Calculated properties

formula; case; theory; remark; result
amorphous tungsten-yttrium (64 at.% W and 36 at.% Y); -; r²SCAN; "a learned potential made the glass; the alloy has partly unmixed"; Kubo–Greenwood electrical resistivity at 300 K 185 uOhm cm
amorphous Al15.1Sn11.3In7.5Ga3.8O62.3; -; r2SCAN+rVV10; "a learned potential made the glass; this method failed its lab check; its conductivities tend to be low"; "kAF (T = 100 K) 0.427 W/mK; kAF (T = 150 K) 0.597 W/mK; kAF (T = 200 K) 0.722 W/mK; kAF (T = 250 K) 0.813 W/mK; kAF (T = 400 K) 0.962 W/mK; kAF (T = 500 K) 1.01 W/mK"
amorphous SnO2; Si dopant on a Sn site (Si_Sn), mean over sites, Fermi level at the valence band's top, against Si and grey Sn; r²SCAN; "the same calculation in HSE06 failed its lab check; a learned potential made the glass; only 1 of 6 sites gave a value"; ΔHf of the defect, charge state -1 -0.20 eV
amorphous silver-tellurium-selenium (15 at.% Ag, 25 at.% Te and 60 at.% Se); -; r2SCAN+rVV10; "a learned potential made the glass; this method failed its lab check; its conductivities tend to be low"; kAF (T = 600 K) 0.163 W/mK
amorphous Si20.5Ca6.3P5.9Al2.1O65.2; -; r2SCAN+rVV10; a learned potential made the glass; "minimum thermal conductivity at 300 K (Cahill-Pohl model) 0.97 W/mK; Cahill-Pohl minimum thermal conductivity at high temperature 1.1 W/mK; longitudinal acoustic velocity 5.30 km s⁻¹; transverse sound speed cT 3.07 km s⁻¹"
amorphous Bi21.1Hf7.9Nb6.8O64.3; -; r2SCAN with HSE06's shift; a learned potential made the glass; "calculated E_Tauc 3.702 eV; refractive index at 633 nm 2.306"
amorphous nickel-silicon (67 at.% Ni and 33 at.% Si); -; r²SCAN; "a learned potential made the glass; this method failed its lab check"; "κ_total at 300 K 6.19 W/mK; κe at 300 K 5.38 W/mK; κL(300 K) 0.81 W/mK"
amorphous SiO2; Cr dopant on a Si site (Cr_Si); HSE; "this method missed its lab check; a learned potential made the glass; HSE06 spreads holes too much in silica; often inside a band"; σ[ε_vert(-1→-2) − E_VBM] over sites 0.16 eV
amorphous Si0.548N0.452:H (38 at.% H, 1.779 g/cm3); -; r2SCAN+rVV10; "a learned potential made the glass; this method failed its lab check; its conductivities tend to be low"; kAF (T = 600 K) 0.621 W/mK
amorphous Si20.1B18.5O48.5N12.9; -; r2SCAN+rVV10; a learned potential made the glass; "high-frequency dielectric constant 2.36; static dielectric constant 4.05"
amorphous Si23Al7.4B5O64.6; -; r2SCAN+rVV10; "a learned potential made the glass; the cells have voids"; "minimum thermal conductivity at 300 K (Cahill-Pohl model) 1.1 W/mK; Cahill-Pohl minimum thermal conductivity at high temperature 1.2 W/mK; longitudinal acoustic velocity 5.94 km s⁻¹; transverse sound speed cT 3.48 km s⁻¹"
amorphous silicon-sulfur (42 at.% Si and 58 at.% S); -; r2SCAN+rVV10; a learned potential made the glass; "harmonic vibrational heat capacity per unit mass at 100 K 0.326 J/g·K; harmonic vibrational heat capacity per unit mass at 150 K 0.456 J/g·K; harmonic vibrational heat capacity per unit mass at 200 K 0.553 J/g·K; harmonic vibrational heat capacity per unit mass at 250 K 0.621 J/g·K; harmonic vibrational heat capacity per unit mass at 300 K 0.669 J/g·K; harmonic vibrational heat capacity per unit mass at 400 K 0.726 J/g·K"